Computed values

According to LC-ωPBE-D3(BJ)/SMD//B3LYP-D4, the aqueous cleavage of the Si-O bond of Si(OH)3-OGa(OH)2(H2O) (a cluster model of a silicate of Ga) by HF2⁻ (3 further explicit waters, etchant at 1 mol/L, associative path) (remark: this method missed its lab check; includes the metal's uptake of water; the metal may hold too few waters; forms with a further bridge, which can be much lower, were left out) has a Gibbs energy of the reactant complex relative to the separated reactants (25 °C) of -8.1 kJ/mol.
According to DFT (r2SCAN), an O atom (bonded to 2 In, 1 Ga and 1 Zn; 2.71 Å from the defect) at an O vacancy (charge 0; the missing O was bonded to 1 In, 1 Ga and 1 Zn; nearest metals In at 1.8 Å, Ga at 2.0 Å, Zn at 2.2 Å, In at 3.3 Å and In at 3.5 Å) in a-In–Ga–Zn–O with cation ratio In:Ga:Zn = 2:3:1 (remark: not checked against measurements; a learned potential made the glass; includes a lasting rearrangement of the glass; with the core hole its sign may differ) has an initial-state O 1s binding-energy shift (relative to its element's mean in the defect-free film) of -0.22 eV and an initial-state O 1s binding-energy shift (relative to the same atom without the defect) of 0.16 eV.